Calculated properties

When Sc5SeS5 in C2/m is calculated with DFT-PBEsol (remark: without LO-TO splitting), the highest Γ-point phonon frequency is 338 1/cm. We ran rev-vdW-DF2 on trigonal ordered HfS0.5Te1.5 in P-3m1 and found that its atomic volume is 28.8 Å3/atom. We ran DFT-PBEsol on a neutral Ge vacancy in monoclinic ordered Sn0.5Ge0.25Si0.25O2 in P2/m (48-atom cell) (remark: doubtful: the moment doesn't fit the electron count, so bands are partly filled on this k-mesh) and found that its total magnetic moment per cell is 3.639 μ_B and its largest local magnetic moment (spin contribution) is 0.445 μ_B. We ran DFT-HSE06 on the (010) surface of Ba3Au4Cu2 in C2/m (6.9 Å film) and found that its DOS within ~0.2 eV of E_F is 0.292 states/eV per atom.